{"formula": "monoclinic AlBa2SiP", "sg": "P2_1/m, monoclinic", "xc": "PET-OMat-S (machine-learned potential)", "V/N [Å^3/atom]": 33.0}